With r2SCAN, we obtain for the Σ41 (910)[001] symmetric tilt grain boundary in bcc Mo (remark: not checked against measurements; may depend on the cell's size) a work of separation of 5.44 J/m². Calculations on the Σ53 (950)[001] symmetric tilt grain boundary in fcc Cu with r2SCAN (remark: not checked against measurements) yield a work of separation of 2.86 J/m². With r2SCAN, we obtain for the W-W contact between bcc (110) faces with interfacial Cl at 12.3 at/nm² (layers listed bottom to top, close-packed directions aligned) (remark: this method missed its lab check; an idealized interface; a small or negative work is unsure; a lower structure may exist) a work of separation (at the weakest cut) of 0.07 J/m².